ZnTe in P-3m1; DD-RSH-CAM; computed electronic band gap: 2.00 eV [measured: ZnTe (phase not stated): band gap 2.26 eV (300 K, direct; zincblende and wurtzite not distinguished)]
Mn2CaAs2 in P-3m1, No. 164, under biaxial strain of +3% in the (0001) plane; PBEsol+DMFT (remark: not the ground state); computed electronic band gap: 0.20 eV